{"formula": "Mg3HgSn2Se8", "sg": "C2/m, monoclinic", "xc": "HSE06", "calculated smallest valence-to-conduction band separation at the same k-point [eV]": 0.85}
{"formula": "LaCeO2", "sg": "P-4m2, tetragonal", "xc": "r2SCAN", "calculated bandgap energy [eV]": 0.00}